DFT results

crystal	symmetry	case	functional	result
SrCd2Ga2	I4/mmm	-	PBEsol	density of states within about 0.2 eV of the Fermi level 0.364 states/eV per atom; Drude plasma energy (mean over directions) 5.634 eV; Drude plasma energy (in the basal plane) 5.071 eV; Drude plasma energy (along c) 6.617 eV; resistivity times mean free path, ρλ (mean over directions) 14.70 10⁻¹⁶ Ω m²; resistivity times mean free path, ρλ (in the basal plane) 17.36 10⁻¹⁶ Ω m²
Mn2GaBi3	P-4m2	-	r²SCAN+rVV10	density of states within about 0.2 eV of the Fermi level 0.522 states/eV per atom; spin polarisation near the Fermi level -33.95 %; largest spin moment on one atom 4.120 μB
HfTiMoPd	No. 99	-	r²SCAN+SOC	density of states within about 0.2 eV of the Fermi level 0.629 states/eV per atom; mean Fermi velocity 3.881 10⁵ m/s
Ru2Ga2Ge	No. 164	-	LDA	density of states within about 0.2 eV of the Fermi level 0.502 states/eV per atom
Y4AsP2Se	No. 10	(001) in-plane biaxial strain of +1.5%	PBEsol	density of states within about 0.2 eV of the Fermi level 0.213 states/eV per atom; energy relative to the unstrained cell 4.931 meV/atom; mean in-plane stress, positive in tension 2.289 GPa
Zr2RuSi2	No. 71	+1% strain applied along the [001] axis	AM05	density of states within about 0.2 eV of the Fermi level 0.563 states/eV per atom; energy relative to the unstrained cell 1.448 meV/atom; uniaxial stress, positive in tension 2.792 GPa
LiAl2	No. 225	-	SOGGA	density of states within about 0.2 eV of the Fermi level 0.359 states/eV per atom; mean Fermi velocity 11.15 10⁵ m/s
SrCuZnGa2	No. 119	lattice fixed to that of SrAuZnGa2	vdW-DF-cx	density of states within about 0.2 eV of the Fermi level 0.460 states/eV per atom
Sc3Al4Ge2	P-62m	-	SCAN+rVV10	density of states within about 0.2 eV of the Fermi level 0.480 states/eV per atom
rhodium aluminide	No. 67	-	BEEF-vdW	density of states within about 0.2 eV of the Fermi level 0.546 states/eV per atom
Ti2IrAg	P4/mmm	on the lattice of Sc2IrAg	r²SCAN+D3(BJ)+SOC	density of states within about 0.2 eV of the Fermi level 0.965 states/eV per atom; mean Fermi velocity 2.328 10⁵ m/s
Mg3Y2La	P4/mmm	-	optB88-vdW	density of states within about 0.2 eV of the Fermi level 1.179 states/eV per atom